Computed values

Crystal, Method, Remark, Work of separation W_sep [J m⁻²]
cubic HfN(100)/enargite-type Cu3PSe4(010) interface, r²SCAN+rVV10, this method failed a lab check: work of separation, 2.03